Computed values

GaAl3O6 (space group Cm), (40-1) surface
functional: DFT-r2SCAN
surface energy: 1.38 J/m²

Nb₃Al₄O₁₄(010) slab (space group P-1, #2)
functional: the study of adsorption in HSE06 (starting from r²SCAN's structures)
adsorption energy of H by HSE06: -3.30 eV

CaMg2Cl6 (space group P-31m)
functional: DFT-r2SCAN
volume: 23.6 Å³ per atom

TaPb₂F₉ (space group P2₁3, #198)
functional: DFT-HSE06
computed least direct gap: 5.28 eV

SnTl₃Pt₂ (space group Pn-3m, #224)
functional: DFT-r2SCAN
volume: 23.9 Å³ per atom

Ta2Ga5Al (space group I-4m2), (114) surface
functional: DFT-r2SCAN
remark: on (114), next to Ta
barrier to splitting adsorbed CH4 in r2SCAN: 0.95 eV
barrier to splitting gaseous CH4 in r2SCAN: 0.85 eV
transition-state energy for splitting CH4 in r2SCAN: 0.85 eV

SnPdPr₂O₇ (space group Imma, #74)
functional: DFT-PBEsol
volume: 13.2 Å³ per atom

Hf₇TeO₁₆ (space group C2, #5)
functional: DFT-HSE06
computed least direct gap: 5.23 eV

Al₃BN₄ (space group Cm, #8)
functional: DFT-r2SCAN
volume: 9.3 Å³ per atom

ZrThO₄(101) slab (space group P2₁, #4)
functional: DFT-r2SCAN
surface energy: 1.33 J/m²

ordered Hg₀.₅Zn₀.₅Se₀.₅S₀.₅ (space group R3m, #160)
functional: DFT-HSE06
computed least direct gap: 0.74 eV
computed band gap with spin-orbit coupling: 0.61 eV

Ta15SnGeC14 (space group P3m1)
functional: DFT-r2SCAN
mean surface energy of the equilibrium shape: 0.50 J/m²
share of the equilibrium shape on its main form of face: 87 %
flatness of the equilibrium shape: 12.62
elongation of the equilibrium shape: 1
sphericity of the equilibrium shape: 0.38